| Crystal | Space group | Case | Method | Result |
|---|---|---|---|---|
| GaI4In2Na | #10 | neutral V_{I} (next to 1 Ga, 3 In and 2 Na), 32-atom supercell | vdW-DF-cx | net spin magnetization integrated over the cell 0.995 Bohr magnetons; largest atomic spin magnetic moment 0.098 Bohr magnetons |
| Ba2Br2CN2 | #12 | - | DFT-PBEsol | Debye temperature from elastic wave velocities 180.4 K |
| C2PSnTi4 | #187 | - | DFT-PBEsol | bulk modulus K 169 GPa |
| Ag2Au9Sr3 | #12 | Zn_{Au} (8-fold site), substitution level 1/18 | WC | mean density of states in a window of roughly ±0.4 eV centred on E_F 0.296 states/eV per atom |